First-principles data

crystal	symmetry	case	theory	highest spin magnetic moment among all atomic sites [μ_B]
MnBiSbTe₄	-	nanosheet	PBEsol	4.130
InGa₂P₃	P6₃mc	neutral indium vacancy, 36-site supercell	r²SCAN+D3(BJ)	0.380